| Crystal | Symmetry | System | Theory | Remark | Result |
|---|---|---|---|---|---|
| niobium bismuth antimonide Nb6BiSb | No. 200 | -1% (001) biaxial strain | DFT-PBEsol | - | E_strained − E_unstrained 4.472 meV/atom; mean in-plane normal stress in the tension-positive convention -3.840 GPa |
| Na2GeO3 | Cmc21 | -3% biaxial strain in the (001) plane | DFT-r2SCAN | - | E_strained − E_unstrained 11.55 meV/atom; mean in-plane normal stress in the tension-positive convention -4.525 GPa |
| sodium tungsten oxide Na2WO4 | No. 227 | -4.5% uniaxial deformation along [111], cell otherwise fixed | DFT-r2SCAN | - | E_strained − E_unstrained 9.282 meV/atom; longitudinal stress in uniaxial tension (+) or compression (−) -5.123 GPa |
| KNbO3 | P4mm | -2.25% uniaxial strain along [110], other dimensions held | WC | - | E_strained − E_unstrained 7.037 meV/atom; longitudinal stress in uniaxial tension (+) or compression (−) -7.954 GPa |
| ordered BiSbSe1.5Te1.5 | No. 8 | +3% (001) biaxial strain, out-of-plane dimension fixed | PET-MAD-S 1.6+D3(BJ) (machine-learned potential) | - | E_strained − E_unstrained 10.81 meV/atom; mean in-plane normal stress in the tension-positive convention 1.697 GPa |
| gallium aluminum arsenide GaAl2As3 | No. 119 | +2% (001) biaxial strain | DFT-PBE | - | E_strained − E_unstrained 5.912 meV/atom; mean in-plane normal stress in the tension-positive convention 1.994 GPa |
| ordered K0.5Li0.5TaO3 | No. 25 | ε_[010] = -0.8%, uniaxial | DFT-PBE | - | E_strained − E_unstrained 0.870 meV/atom; longitudinal stress in uniaxial tension (+) or compression (−) -2.522 GPa |
| high quartz (SiO2) | - | +1.5% shear deformation between [11-20] and [1-100] | DFT-PBE | - | E_strained − E_unstrained 0.547 meV/atom; τ_shear 0.832 GPa |
| intermetallic Zr5CuPb3 | No. 193 | +0.5% (10-10) biaxial strain | EAM (force field) | - | E_strained − E_unstrained -0.505 meV/atom; mean in-plane normal stress in the tension-positive convention -0.546 GPa |
| Co3Pt2Cu3 | P-4m2 | +2.25% uniaxial strain along [001] | MACE-MPA-0 (machine-learned potential) | - | E_strained − E_unstrained 2.420 meV/atom; longitudinal stress in uniaxial tension (+) or compression (−) 2.799 GPa |
| ordered Mg0.25Zn0.75O | No. 156 | -2% (0001) biaxial strain | PET-OMat-S+D3(BJ) (machine-learned potential) | - | E_strained − E_unstrained 6.596 meV/atom; mean in-plane normal stress in the tension-positive convention -4.408 GPa |
| platinum nickel silicide PtNi7Si8 | No. 8 | ε_[010] = -1.5%, uniaxial | DFT-PBE | doubtful | E_strained − E_unstrained 0.957 meV/atom |
| ordered Ge0.625Si0.375 | No. 8 | +2% (001) biaxial strain | optB88-vdW | - | E_strained − E_unstrained 7.969 meV/atom; mean in-plane normal stress in the tension-positive convention 2.722 GPa |
| ordered In0.5Al1.5O3 | No. 8 | +0.8% (010) biaxial strain | DFT-r2SCAN | - | E_strained − E_unstrained 1.439 meV/atom; mean in-plane normal stress in the tension-positive convention 2.995 GPa |
| ordered MgSn0.5Ge0.5O3 | No. 146 | ε_[1-100] = +0.8%, uniaxial | DFT-PBEsol | - | E_strained − E_unstrained 0.467 meV/atom; longitudinal stress in uniaxial tension (+) or compression (−) 1.986 GPa |
| 4H-ZnS | - | +1.5% (0001) biaxial strain | Stillinger-Weber (force field) | - | E_strained − E_unstrained 2.568 meV/atom; mean in-plane normal stress in the tension-positive convention 1.381 GPa |
| ordered WS1.5Se0.5 | - | two-dimensional (2D) nanosheet, -1% in-plane uniaxial strain perpendicular to the shortest lattice vector | CHGNet 0.3.0+D3(BJ) (machine-learned potential) | - | E_strained − E_unstrained 0.620 meV/atom; σ2D (uniaxial, tensile positive) -0.657 N/m |
| RbMg2AsSe | No. 119 | -0.5% (001) biaxial strain | PBEsol+D3 | - | E_strained − E_unstrained 0.329 meV/atom; mean in-plane normal stress in the tension-positive convention -0.347 GPa |
| rubidium potassium sulfide RbKS3 | No. 36 | ε_[001] = +3%, uniaxial | DFT (LDA) | - | E_strained − E_unstrained 1.581 meV/atom; longitudinal stress in uniaxial tension (+) or compression (−) 0.629 GPa |
| intermetallic TaZn2 | No. 65 | ε_[001] = +0.8%, uniaxial | PET-OMat-S (machine-learned potential) | - | E_strained − E_unstrained 0.466 meV/atom; longitudinal stress in uniaxial tension (+) or compression (−) 1.298 GPa |
| lanthanum phosphide LaP5 | No. 11 | -0.75% (001) biaxial strain | MACE-MPA-0+D3(BJ) (machine-learned potential) | doubtful: it relaxed to a cell whose proportions differ from the given one's by over 8% | E_strained − E_unstrained 0.958 meV/atom; mean in-plane normal stress in the tension-positive convention -1.088 GPa |
| zirconium arsenide ZrAs2 | No. 62 | +2.25% shear deformation between [100] and [010] | PET-MAD-S 1.6 (machine-learned potential) | - | E_strained − E_unstrained 2.626 meV/atom; τ_shear 1.942 GPa |
| HfGeSi4N8 | I-4 | +1.5% uniaxial strain along [001], other dimensions held | GFN1-xTB (tight binding) | - | E_strained − E_unstrained 1.666 meV/atom; longitudinal stress in uniaxial tension (+) or compression (−) 3.133 GPa |
| In6PAs3Sb2 | No. 156 | -2.4% (0001) biaxial strain | SevenNet-0 (machine-learned potential) | - | E_strained − E_unstrained 6.818 meV/atom; mean in-plane normal stress in the tension-positive convention -1.895 GPa |